| compound | system | method | remark | result |
|---|---|---|---|---|
| pristine Mo(110) | one impact of a neutral 50 eV Ar atom, 0° off normal, aimed 0.1 Å from the center of the most open top-layer hollow, initial line of flight 1.56 and 1.72 Å from two top Mo atoms, T_sub = 0 K, depth w.r.t. the uppermost host atom (+ below, − above) | r2SCAN molecular dynamics | one trajectory, not a mean | depth of the projectile (at 0.8 fs) -3.92 Å; depth of the projectile (at 5 fs) -3.27 Å; depth of the projectile (at 9.2 fs) -2.62 Å; depth of the projectile (at 13.4 fs) -1.97 Å; depth of the projectile (at 17.7 fs) -1.32 Å; depth of the projectile (at 22.4 fs) -0.68 Å |
| single-layer WS2 nanosheet | one impact of a neutral 25 eV Ar atom, normal incidence, on a line 0.49 Å from S at the top and 1.42 Å from W 1.6 Å below the top, slab at 0 K, depth measured down from the highest host atom, negative above it | r2SCAN molecular dynamics | one trajectory, not a mean | depth of the projectile (at 51.5 fs) -0.82 Å; depth of the projectile (at 70.4 fs) -1.33 Å; depth of the projectile (at 85.4 fs) -1.98 Å; depth of the projectile (at 99 fs) -2.62 Å; depth of the projectile (at 112.3 fs) -3.26 Å |
| clean Si(100) surface with the p(2×2) buckled-dimer reconstruction | one impact of a neutral 25 eV Ar atom, 75° from the surface normal, b = 1.56 Å from Si (at the top) and b = 1.55 Å from Si (0.7 Å below top), T_slab = 0 K, depth below the uppermost host atom, negative above | r2SCAN molecular dynamics | one trajectory, not a mean | depth of the projectile (at 1.2 fs) -3.05 Å; depth of the projectile (at 7.1 fs) -2.89 Å; depth of the projectile (at 13 fs) -2.72 Å; depth of the projectile (at 18.9 fs) -2.55 Å; depth of the projectile (at 24.8 fs) -2.38 Å; depth of the projectile (at 30.7 fs) -2.22 Å |
| rearranged a-Si3N4 slab with NH2 and NH species | one impact of a neutral 25 eV He atom, along the surface normal, aiming point 0.1 Å from the uppermost Si atom, trajectory missing H 0.7 Å above the top by 0.60 Å and N at the top by 0.66 Å, 0 K slab, depth d > 0 below the host's highest atom, d < 0 above it | r2SCAN molecular dynamics | one trajectory, not a mean; a learned potential made the glass | depth of the projectile (at 0.4 fs) -3.45 Å; depth of the projectile (at 2.2 fs) -2.80 Å; depth of the projectile (at 4.1 fs) -2.15 Å; depth of the projectile (at 6 fs) -1.51 Å; depth of the projectile (at 8.2 fs) -0.88 Å; depth of the projectile (at 8.8 fs) -0.76 Å |
| hydroxylated monoclinic-HfO2(-111) carrying 2.3 terminal and 2.3 bridging OH/nm², after 4.6/nm² substitutions of F for OH | one impact of a neutral 25 eV Ar atom, impinging along the normal, aimed 0.1 Å from the highest Hf, with the line 1.88 Å from an F atom 0.6 Å over the top and 0.10 Å from an Hf atom 0.4 Å under the top, surface at 0 K, depths below the host's highest atom (above it negative) | r2SCAN molecular dynamics | one trajectory, not a mean | depth of the projectile (at 39.4 fs) -1.49 Å; depth of the projectile (at 48.5 fs) -2.14 Å; depth of the projectile (at 57.4 fs) -2.78 Å; depth of the projectile (at 66.3 fs) -3.43 Å |
| single-layer WSe2 nanosheet | one impact of a neutral 25 eV H atom, normal incidence, on a line 0.51 Å from Se at the top and 1.48 Å from W 1.7 Å below the top, slab at 0 K, depth measured down from the highest host atom, negative above it | r2SCAN molecular dynamics | the pseudopotentials make the closest collision's repulsion too low; one trajectory, not a mean | depth of the projectile (at 0.1 fs) -3.11 Å; depth of the projectile (at 1 fs) -2.48 Å; depth of the projectile (at 1.9 fs) -1.85 Å; depth of the projectile (at 2.9 fs) -1.22 Å; depth of the projectile (at 4.1 fs) -0.54 Å; depth of the projectile (at 5.2 fs) -0.36 Å |
| hydroxylated α-Al2O3(0001), with 15.3 bridging OH per nm² | one impact of a neutral 50 eV Ar atom, incident along the normal, on a line that passes 1.44 Å from H 0.8 Å above the top and 0.95 Å from O at the top, slab at 0 K, depths below the host's highest atom, negative above it | r2SCAN molecular dynamics | one trajectory, not a mean | depth of the projectile (at 25.1 fs) -0.11 Å; depth of the projectile (at 32 fs) 0.54 Å; depth of the projectile (at 114.1 fs) 1.12 Å; depth of the projectile (at 177.3 fs) -0.69 Å; depth of the projectile (at 211.5 fs) -1.89 Å; depth of the projectile (at 260.9 fs) -3.72 Å |